First-principles data

TiPdPtGa (#216) was studied in PBEsol, where its volume equals 14.8 Å³/atom. Within PBEsol, Y₂MnCo₂ (#71) is found to have a density of states within about 0.2 eV of the Fermi level of 1.126 states/eV per atom, a spin polarisation near the Fermi level of -24.57 %, a shear modulus (Hill average) of 28.89 GPa, a Young's modulus (Hill average) of 78.82 GPa, a largest spin moment on one atom of 2.376 μB and a Poisson's ratio (Hill average) of 0.364.